Simulation summary

Formula & System & Method & Remark & Result \\
\hline
C-doped AlN (P63mc, 2.78% of Al sites substituted, 1.3×10²¹ cm⁻³) & periodic array of neutral dopants, at the undoped r2SCAN lattice, site symmetry m, no spin-orbit coupling & r2SCAN & not checked against measurements & calculated mean energy of the lowest majority-spin impurity band in the gap (above the valence band edge) 0.87 eV; calculated bottom of the lowest majority-spin impurity band in the gap (above the valence band edge) 0.76 eV; calculated top of the lowest majority-spin impurity band in the gap (above the valence band edge) 0.94 eV; filling of the lowest majority-spin impurity band in the gap 100 %; share on C of the lowest majority-spin impurity band in the gap 1 %; share on C's neighbors of the lowest majority-spin impurity band in the gap 69 % \\
F-43m 3C-SiC with O impurities filling 6.25% of the Si sites (N_O = 3.0×10²¹ cm⁻³) & periodic array of neutral dopants, at the undoped r2SCAN lattice, site symmetry mm2, no spin-orbit coupling & LAK on r2SCAN geometries & not checked against measurements & calculated mean energy of the lowest majority-spin impurity band in the gap (above the valence band edge) 0.16 eV; calculated bottom of the lowest majority-spin impurity band in the gap (above the valence band edge) -0.07 eV; calculated top of the lowest majority-spin impurity band in the gap (above the valence band edge) 0.36 eV; filling of the lowest majority-spin impurity band in the gap 100 %; share on O of the lowest majority-spin impurity band in the gap 15 %; share on O's neighbors of the lowest majority-spin impurity band in the gap 44 % \\